Simulation summary

With r2SCAN, we obtain for FePdAu in Cmcm a reflectivity at 450 nm of 55 %, a reflectivity at 550 nm of 55 %, a reflectivity at 633 nm of 57 % and a reflectivity at 650 nm of 58 %.

With r2SCAN, we obtain for Zr3GeB in Cmcm a reflectivity at 450 nm of 42 %, a reflectivity at 550 nm of 43 %, a reflectivity at 633 nm of 50 % and a reflectivity at 650 nm of 50 %.

With r2SCAN, we obtain for Cu2OSe in Cmcm a reflectivity at 450 nm of 44 %, a reflectivity at 550 nm of 53 %, a reflectivity at 633 nm of 51 % and a reflectivity at 650 nm of 51 %.

With r2SCAN, we obtain for Y2IrCu in Fm-3m a reflectivity at 450 nm of 40 %, a reflectivity at 550 nm of 36 %, a reflectivity at 633 nm of 46 % and a reflectivity at 650 nm of 47 %.

Calculations on ScW4Mo5 in P4/mmm with r2SCAN yield a reflectivity at 450 nm of 53 %, a reflectivity at 550 nm of 61 %, a reflectivity at 633 nm of 65 % and a reflectivity at 650 nm of 64 %.

With r2SCAN, we obtain for YAuZn11 in C2/m a reflectivity at 450 nm of 65 %, a reflectivity at 550 nm of 62 %, a reflectivity at 633 nm of 64 % and a reflectivity at 650 nm of 65 %.

With r2SCAN, we obtain for NiZr2S4 in Fd-3m a reflectivity at 450 nm of 33 %, a reflectivity at 550 nm of 25 %, a reflectivity at 633 nm of 41 % and a reflectivity at 650 nm of 44 %.

Calculations on Ba2InPbP in P2_1/m with r2SCAN+rVV10 yield a reflectivity at 450 nm of 36 %, a reflectivity at 550 nm of 38 %, a reflectivity at 633 nm of 42 % and a reflectivity at 650 nm of 42 %.